crystal  symmetry  theory  first-neighbor distance r(Nb–Ga) [Å]  first-neighbor distance r(Ta–Nb) [Å]
TaNb3Ga2  Cmmm  r2SCAN meta-GGA  2.75  2.80